Computed values

* (2×1)-reconstructed Si(100) surface with each dimer atom capped by a single H, band of the antisymmetric C-H stretch of CH3 bonded to O (the lower in wavenumber of 2 such; 2 modes per cell) at the reacting site after the step Si-H* + Si(nPr)(OMe)3 → Si-Si(nPr)(OMe)2* + MeOH, 1.2 nm² cell: rev-vdW-DF2 (remark: the product may have lower forms) average bond length for the stretching mode 1.105 Å
* α-cristobalite SiO2(101) with 4.9 single silanols per nm², band of the O-C stretch of CH3 bonded to O (mixed with the Hf-O stretch of O bonded to C and Hf; the highest in wavenumber of 3 such; one mode per cell) at the reacting site after the step O-H* + Hf(OMe)4 → O-Hf(OMe)3* + MeOH, 1.6 nm² cell: r2SCAN+rVV10 (remark: the product may have lower forms) average bond length for the stretching mode 1.397 Å, k_∥ (Cartesian, interatomic, along the bond) 23.3 eV/Å², band composition (share of the assigned motion) 65 %